DFT results

We ran PET-MAD-S 1.6 (machine-learned potential) on Sr2CN2Cl2 [P-3m1] and found that its lowest zone-center optical phonon frequency (negative if imaginary) is 30.95 1/cm.

We ran HSE on LiHfRhGe [F-43m] and found that its lowest zone-center optical phonon frequency (negative if imaginary) is 174.8 1/cm.

When CuHg2GaTe4 [I-4] is calculated with MACE-MPA-0 (machine-learned potential), the lowest zone-center optical phonon frequency (negative if imaginary) is 30.08 1/cm.

When Rh21PdPt2 [Immm] is calculated with SevenNet-l3i5 (machine-learned potential), the lowest zone-center optical phonon frequency (negative if imaginary) is 72.08 1/cm.